{"compound": "SrPtGa", "space_group": "P213", "method": "MACE-MPA-0 (machine-learned potential)", "vL (polycrystal) [km s⁻¹]": 3.160, "isotropic aggregate VS [km s⁻¹]": 1.456, "Debye characteristic temperature from elastic data [K]": 165.5}
{"compound": "Cu1 Ni2 Sn1", "space_group": "Fm-3m, cubic", "system": "+1.5% shear strain between [110] and [001]", "method": "PBEsol", "computed band gap Eg [eV]": 0.00}
{"compound": "Cd1 O7 Si2 Zr1", "space_group": "C2, monoclinic", "method": "HSE06", "smallest first-neighbour distance of cadmium [Å]": 2.220, "maximum first-shell Cd–neighbour separation r_max [Å]": 2.273}
{"compound": "Co1 Cu1 Mo1 Rh1", "space_group": "F-43m, cubic", "method": "HSE06", "remark": "not the ground state; without LO-TO splitting", "top zone-centre optical mode [cm^-1]": 219}
{"compound": "SnSc6Te10", "space_group": "R-3m", "system": "-1.5% biaxial strain in the (0001) plane", "method": "rVV10", "average volume per atom [Å³/atom]": 30.5}
{"compound": "C2 N3 Na1", "space_group": "Pnma, orthorhombic", "system": "on the lattice of AgC2N3", "method": "r2SCAN", "remark": "doubtful", "hole effective mass (harmonic mean over directions) [mₑ]": 2.939}
{"compound": "Au1 Ni1 Sn6", "space_group": "R-3, rhombohedral", "method": "HISS", "average volume per atom [Å³/atom]": 23.6}
{"compound": "ordered Cd0.25Hg0.25Zn0.5Te0.5Se0.5", "space_group": "P1, triclinic", "method": "r2SCAN", "hole effective mass (harmonic mean over directions) [mₑ]": 0.173}
{"compound": "Ba1 Mo1 Se3", "space_group": "Pm-3m, cubic", "method": "PBEsol", "average volume per atom [Å³/atom]": 24.7}
{"compound": "Cu4 O6 Pb1 Sr1", "space_group": "C2/m, monoclinic", "method": "PBEsol", "average volume per atom [Å³/atom]": 13.3}
{"compound": "BaCr2O5", "space_group": "Pmmn", "system": "+1.5% uniaxial strain along [001]", "method": "r2SCAN+rVV10", "remark": "doubtful: the result may have an error that comes from the set-up or the analysis", "maximum site-projected spin moment [μB]": 1.587}
{"compound": "N2 O1 Ta1 Y1", "space_group": "Pmc2_1, orthorhombic", "method": "HSE06", "remark": "doubtful", "electron effective mass [mₑ]": 1.02}
{"compound": "Pb3 Se2 Sn1 Te2", "space_group": "P4mm, tetragonal", "method": "r2SCAN", "a-axis lattice constant [Å]": 4.489, "unit cell dimension c [Å]": 12.74, "density [g cm⁻³]": 7.456, "mean nearest-neighbour distance [Å]": 3.002}
{"compound": "Ge3 In4 Sr1", "space_group": "P4/mmm, tetragonal", "method": "revTPSS", "average volume per atom [Å³/atom]": 24.8}
{"compound": "AuAlO2", "space_group": "I-42d", "method": "LDA", "computed band gap Eg [eV]": 0.00}
{"compound": "Al1 Co2 Si2", "space_group": "P-3m1, trigonal", "method": "r2SCAN+rVV10", "average volume per atom [Å³/atom]": 12.0}
{"compound": "Co2 Mn13", "space_group": "C2/m, monoclinic", "method": "MEAM (force field)", "average volume per atom [Å³/atom]": 12.2}
{"compound": "Ruddlesden-Popper strontium orthostannate", "space_group": "I4/mmm, tetragonal", "system": "-3% uniaxial strain along [110]", "method": "rigid-ion Morse (force field)", "ΔE vs. the undeformed cell [meV/atom]": 7.297, "axial stress under uniaxial loading (tensile positive) [GPa]": -5.276}
{"compound": "Ba1 Mo1 Se4", "space_group": "I4_1/a, tetragonal", "method": "PET-MAD-S 1.6 (machine-learned potential)", "lowest q = 0 optical phonon frequency ν_opt (minus sign if imaginary) [cm^-1]": 17.81}
{"compound": "Ba1 Pb2 Te3", "space_group": "P-3m1, trigonal", "method": "rMS-RPBEl", "computed band gap Eg [eV]": 1.39}
{"compound": "ordered Cd0.8Zn0.2Se", "space_group": "I-4, tetragonal", "method": "PBEsol", "hole effective mass (harmonic mean over directions) [mₑ]": 0.148}
{"compound": "Ag3Cu5", "space_group": "P2/m", "system": "+3% biaxial strain in the (001) plane, other dimensions held", "method": "HSE06", "computed band gap Eg [eV]": 0.00}
{"compound": "Ti2Ni3Cu3", "space_group": "R32", "method": "TPSS", "remark": "doubtful: it includes the strain energy of another functional's geometry", "E_f [eV atom⁻¹]": -0.25}
{"compound": "Cd4HgS4Te", "space_group": "Cm", "system": "+1.6% biaxial strain in the (001) plane", "method": "r2SCAN0", "computed lowest direct band-gap energy E_dir [eV]": 1.916}
{"compound": "Pb1 Ta3", "space_group": "I-42m, tetragonal", "system": "-3% biaxial strain in the (110) plane", "method": "HSE06", "average volume per atom [Å³/atom]": 19.4}
{"compound": "C3 Ge5 Si4", "space_group": "Pm, monoclinic", "method": "SevenNet-0 (machine-learned potential)", "lowest q = 0 optical phonon frequency ν_opt (minus sign if imaginary) [cm^-1]": 72.62}
{"compound": "hexagonal cesium nickel trifluoride", "space_group": "P6_3/mmc, hexagonal", "system": "spins alternating (0001) planes", "method": "PBEsol+SOC", "remark": "doubtful: it includes the strain energy of another functional's geometry", "energy with respect to the ferromagnetically initialized state [meV per Ni atom]": 19.75}
{"compound": "C4H4Cl2HgN2", "space_group": "C2/c, monoclinic", "method": "HSE06+D3(BJ)", "computed band gap Eg [eV]": 3.53}
{"compound": "ordered NaMg0.5Hg0.5F3", "space_group": "R3, rhombohedral", "system": "R3 order with 50% unlike pairs", "method": "HSE06", "density [g cm⁻³]": 4.786, "mean nearest-neighbour distance [Å]": 2.069, "a-axis lattice constant [Å]": 5.657, "unit cell dimension c [Å]": 28.91}
{"compound": "Co2 Ge3 Sc2", "space_group": "Cmcm, orthorhombic", "method": "PET-OMat-S (machine-learned potential)", "E_f [eV atom⁻¹]": -0.59}
{"compound": "O6 Pt1 Sr2 Ti1", "space_group": "I4/m, tetragonal", "method": "N12", "average volume per atom [Å³/atom]": 11.9}
{"compound": "Ge2 Hf2 Ni1 Pt1", "space_group": "R3m, rhombohedral", "system": "on the lattice of Ti2PtNiGe2", "method": "HSE06", "computed lowest direct band-gap energy E_dir [eV]": 1.848, "hole effective mass (harmonic mean over directions) [mₑ]": 0.509}